| Crystal | Space group | Method | Formation energy [eV/atom] |
|---|---|---|---|
| Sn3GeO4 | No. 8 | r²SCAN+rVV10 | -1.24 |